compound, case, method, remark, result
gas-phase reaction GaBr3(NMe3) → GaBr3 + NMe3, -, r2SCAN-D4//PBE0-D3(BJ), this method missed its lab check, BDE at 298 K 147.1 kJ/mol
gas-phase reaction SeMe(NMe2) → SeMe + NMe2, -, r2SCAN-D4//PBE0-D3(BJ), not checked against measurements, BDE at 298 K 179.8 kJ/mol
gas-phase reaction La(iPrCp)3 → La(iPrCp)2 + iPrCp, -, ωB97M-V//PBE0-D3(BJ), not checked against measurements, "BDE at 298 K 439.9 kJ/mol; ΔG (298 K, 1 bar) 374 kJ/mol; ΔG (500 K, 1 bar) 327 kJ/mol; ΔG (700 K, 1 bar) 280 kJ/mol"
gas-phase reaction Cu(nacnac) → Cu + nacnac, "nacnac: N,N'-dimethyl-2,4-pentanediiminato", ωB97M-V//PBE0-D3(BJ), not checked against measurements, "BDE at 298 K 343.1 kJ/mol; ΔG (298 K, 1 bar) 294 kJ/mol; ΔG (500 K, 1 bar) 262 kJ/mol; ΔG (700 K, 1 bar) 230 kJ/mol"
the gas-phase reaction AuCl(PH3) → AuCl + PH3, -, PBE0-D3(BJ), this method missed its lab check, "BDE at 298 K 237.0 kJ/mol; ΔS(298 K, 1 bar) for the reaction 148 J/(mol K)"
gas-phase reaction Ti(CF3)(NMe2)3 → Ti(CF3)(NMe2)2 + NMe2, -, r2SCAN-D4//PBE0-D3(BJ), "not checked against measurements; a species has a lower, rearranged form", BDE at 298 K 351.1 kJ/mol
the gas-phase reaction Sc(SiH3)3 → Sc(SiH3)2 + SiH3, -, PBE0-D3(BJ), not checked against measurements, "BDE at 298 K 208.9 kJ/mol; ΔS(298 K, 1 bar) for the reaction 128 J/(mol K)"
gas-phase reaction IrCp(CO)(NMe3) → IrCp(CO) + NMe3, -, ωB97M(2)//PBE0-D3(BJ), not checked against measurements; a ground state's spin is unsure, BDE at 298 K 188.6 kJ/mol